First-principles data

[DFT (r2SCAN)] Co₃Ge₄ (space group No. 98): current spin polarisation (positive for majority spin) = 99 %, lowest intraband plasma frequency over all polarization directions = 2.37 eV, ħω_p (largest principal component) = 2.69 eV, ρ × λ = 30.1 10⁻¹⁶ Ω m², ρλ along the best axis = 27.9 10⁻¹⁶ Ω m², ρλ figure of merit along the least favorable axis = 35.6 10⁻¹⁶ Ω m²